Within r2SCAN+rVV10, the VBa₄N₄(110) surface [P-1] (remark: perhaps lowered by a distortion) is found to have a surface energy of 0.59 J/m2. Within r2SCAN, the sodalite-type Al₆Sr₄O₁₂Se(100) surface (remark: perhaps lowered by a distortion) is found to have a surface energy of 1.55 J/m2. Within r2SCAN+rVV10, the NbBrCl₄(1-10) surface [P-1] is found to have a surface energy of 0.12 J/m2. Within r2SCAN, the (02-21) surface of Sr17Cu18HgP18 [P-3m1] is found to have a surface energy of 0.91 J/m2. Within r2SCAN, the PtPd₂Nb(001) surface [Pmmn] is found to have a surface energy of 1.83 J/m2. the Co₃Mn₅(110) surface [Im-3m] was studied in r2SCAN, where its surface energy equals 2.23 J/m2. the Ag₂₃NaS₈F₈(110) surface [P1] was studied in r2SCAN, where its surface energy equals 0.35 J/m2. the SnAg₂BaS₄(011) surface [I222] was studied in r2SCAN+rVV10, where its surface energy equals 0.57 J/m2.